{"compound": "ordered In0.25Ga0.75Sb0.5As0.5", "space_group": "No. 160", "method": "GGA-PBEsol", "remark": "without LO-TO splitting", "top zone-centre optical mode [cm^-1]": 251}
{"compound": "Zr3MoAu2", "space_group": "P4/mmm", "system": "on the lattice of Zr3MoRh2", "method": "HSE", "N(E) within ~0.2 eV of E_F [states/eV per atom]": 0.693}
{"compound": "YNiAuZn", "space_group": "No. 160", "method": "MS2", "N(E) within ~0.2 eV of E_F [states/eV per atom]": 0.565, "average Fermi velocity [10⁵ m/s]": 5.349}
{"compound": "CdY2Ag", "space_group": "No. 123", "system": "lattice parameters set to MgY2Ag values", "method": "PET-MAD-S 1.6 (machine-learned potential)", "remark": "without LO-TO splitting", "top zone-centre optical mode [cm^-1]": 142}
{"compound": "Ru2N", "space_group": "R-3m", "system": "at 8 GPa", "method": "DFT-LDA", "N(E) within ~0.2 eV of E_F [states/eV per atom]": 0.959, "average Fermi velocity [10⁵ m/s]": 4.784}
{"compound": "Ta3Ni", "space_group": "Pm-3n", "method": "GGA-PBEsol", "N(E) within ~0.2 eV of E_F [states/eV per atom]": 0.987, "Hill shear modulus [GPa]": 102.8, "Young's modulus E in the Hill approximation [GPa]": 266.5, "C11 [GPa]": 437.2, "C12 [GPa]": 108.8, "C44 [GPa]": 74.38}
{"compound": "Fr2NaGaCl3F3", "space_group": "Fmm2", "method": "r2SCAN+D3(BJ)-ATM", "electron effective mass [m_0]": 0.47}
{"compound": "Ti2GeN", "space_group": "P63/mmc", "method": "GGA-PBEsol", "remark": "without LO-TO splitting", "top zone-centre optical mode [cm^-1]": 606}